Computed values

Calculations on Pb substituting for In in Ni3InSn2 [P6/mmm] (1 in 6) with r2SCAN+SOC yield an electronic density of states near the Fermi level (within about 0.4 eV) of 0.432 states/eV per atom.
With TM, we obtain for a neutral vacant Y site in YFeC [#131] (24-atom simulation cell) an electronic density of states near the Fermi level (within about 0.4 eV) of 0.630 states/eV per atom, a spin polarisation in the vicinity of the Fermi level of -34.15 %, a net spin magnetization integrated over the cell of 12.79 μ_B and a highest spin magnetic moment among all atomic sites of 2.269 μ_B.
Calculations on Sc4PdAg3 [#123] with r2SCAN+D3(BJ) yield an electronic density of states near the Fermi level (within about 0.4 eV) of 0.790 states/eV per atom.
Calculations on TaTiW4Re8 [#38] with r²SCAN yield an electronic density of states near the Fermi level (within about 0.4 eV) of 0.715 states/eV per atom and a ΔH_mix relative to TiW2Re4 (I4mm) and TaW2Re4 (I4mm) of -4.285 meV/atom.
Calculations on BaPbRu2O6 [#156] with GGA-PBEsol yield an electronic density of states near the Fermi level (within about 0.4 eV) of 0.574 states/eV per atom.
With GGA-PBEsol, we obtain for Ta-site Cu in tantalum diboride [#164] (1 of 18 replaced) an electronic density of states near the Fermi level (within about 0.4 eV) of 0.285 states/eV per atom.
Calculations on In-site vanadium in Ni3In [#194] (doped with 25% vanadium) with r²SCAN (remark: doubtful: the average over energy may be far from the value at the Fermi level itself, and can even change the other way) yield an electronic density of states near the Fermi level (within about 0.4 eV) of 0.995 states/eV per atom.
With GGA-PBEsol, we obtain for a neutral Si-on-Zn antisite (site 2 of 3) in La2Zn4Al3Si [P-4m2] (40-atom cell) an electronic density of states near the Fermi level (within about 0.4 eV) of 0.282 states/eV per atom.
Calculations on Pt-site Cu (next to 1 Mg and 11 Pt) in MgPt8 [#139] (1 of 24 replaced) with HSE06 yield an electronic density of states near the Fermi level (within about 0.4 eV) of 0.689 states/eV per atom.
Calculations on S-site As (site 2 of 3) in Ag2GeSbS4 [#31] (1 of 16 replaced) with r²SCAN (remark: doubtful: the cells may differ in a second way, such as a distortion that only some of them made, so their differences needn't come from the stated change) yield an electronic density of states near the Fermi level (within about 0.4 eV) of 0.140 states/eV per atom.
Calculations on MgHf4Se8 [#166] with r²SCAN yield an electronic density of states near the Fermi level (within about 0.4 eV) of 0.332 states/eV per atom.
With GGA-PBEsol, we obtain for a neutral vacant Nb site in NbNi2 [#139] (27-atom simulation cell) an electronic density of states near the Fermi level (within about 0.4 eV) of 0.877 states/eV per atom.